{"formula": "Cu₅In₂Ga₃S₁₀", "sg": "I4̄", "xc": "r2SCAN", "theoretical density [g/cm3]": 4.56, "E_compound − E_competing phases [meV per atom]": 4, "atomisation energy per atom [eV/atom]": 3.80}
{"formula": "Co3Ag3Sb4", "sg": "C2/m", "xc": "r2SCAN+rVV10", "volume [Å³ per atom]": 18}
{"formula": "LaPt4Tl", "sg": "P63mc", "xc": "r2SCAN", "net magnetization [Bohr magnetons per atom]": 0.0}
{"formula": "GaGeBi₂", "sg": "P3m1", "xc": "r2SCAN+rVV10", "net magnetization [Bohr magnetons per atom]": 0.0}
{"formula": "Pt3S2", "sg": "Immm", "xc": "r2SCAN+rVV10", "E_f [eV/atom]": -0.2}
{"formula": "KTlHg₂Te₄", "sg": "I4̄2m", "case": "start: HSE06", "xc": "G0W0@HSE06 with spin-orbit coupling", "G₀W₀ margin of the topological class [eV]": 0.24}
{"formula": "WB₂O₅", "sg": "P2₁/c", "xc": "r2SCAN+U", "bulk modulus B [GPa]": 244}
{"formula": "Cd₃InCr₈AsSe₃S₁₂", "sg": "P1", "xc": "r2SCAN", "calculated band gap Eg [eV]": 0.8}
{"formula": "NdRu₂O₅", "sg": "Pnma", "case": "spin-unpolarized", "xc": "r2SCAN", "volume [Å³ per atom]": 11}
{"formula": "RhPS", "sg": "Pca2₁", "case": "light: 405, lifetime: 1, gap: HSE06, bands: semilocal", "xc": "AMSET (on r2SCAN's bands)", "μe in the photovoltaic cell [cm² V⁻¹ s⁻¹]": 351.5, "μp in the cell [cm² V⁻¹ s⁻¹]": 315.3}
{"formula": "SrCaSc2O5", "sg": "P21/m", "xc": "r2SCAN", "E_f [eV/atom]": -3.5}
{"formula": "Gd2NiO4", "sg": "I4/mmm", "xc": "r2SCAN+U", "spin-spiral stabilization energy relative to the most stable collinear configuration [meV per magnetic atom]": 0.0, "proportion of the spin-twist energy penalty cancelled by competing interactions [%]": 100, "angle away from parallel or antiparallel alignment for the spiral's nearest rotating spins [degrees]": 0.00, "magnitude of the spin-spiral wave vector q [° per nm]": 0}
{"formula": "ordered Sr₀.₅Ca₀.₅S", "sg": "Fd3̄m", "xc": "r2SCAN", "bulk modulus B [GPa]": 57}
{"formula": "BaCl2", "sg": "P-62m", "case": "(21-30) surface", "xc": "r2SCAN+rVV10", "surface energy per unit area [J/m2]": 0.5}
{"formula": "BaSrAu₂As₂", "sg": "Pnnm", "xc": "r2SCAN", "bulk modulus B [GPa]": 60}
{"formula": "CeSm₂Ru₂", "sg": "C2/c", "case": "(221) facet", "xc": "r2SCAN", "surface energy per unit area [J/m2]": 0.9}
{"formula": "ReMn2GeC", "sg": "P4/mmm", "xc": "r2SCAN", "theoretical density [g/cm3]": 9.91, "E_compound − E_competing phases [meV per atom]": 228, "atomisation energy per atom [eV/atom]": 4.98, "density of states at the Fermi level [per eV per atom]": 0.64}
{"formula": "Ru5B2", "sg": "P-6m2", "xc": "r2SCAN", "theoretical density [g/cm3]": 10.81, "E_compound − E_competing phases [meV per atom]": 39, "atomisation energy per atom [eV/atom]": 6.43, "density of states at the Fermi level [per eV per atom]": 0.47}
{"formula": "YBiSnO₆", "sg": "P4₂nm", "xc": "r2SCAN+rVV10", "calculated band gap Eg [eV]": 1.1}
{"formula": "MgTiTe", "sg": "I4/mmm", "xc": "r2SCAN+rVV10", "volume [Å³ per atom]": 23}
{"formula": "CsZr3F13", "sg": "R-3m", "xc": "r2SCAN+rVV10", "E_f [eV/atom]": -4.0}
{"formula": "CsMgMnBi₂", "sg": "P4₂/mmc", "xc": "r2SCAN", "maximum local magnetic moment [Bohr magnetons]": 4.32, "magnetisation μ0M [T]": 0.27, "abs(P(EF)) [%]": 100, "lowest energy among non-FM spin configurations, referenced to FM [meV per magnetic atom]": 45}
{"formula": "Ir2WTe6", "sg": "P-31m", "xc": "r2SCAN+rVV10", "E_f [eV/atom]": -0.1}
{"formula": "Mn₂VS₄", "sg": "P1̄", "xc": "HSE06+D3", "calculated band gap Eg [eV]": 0.8}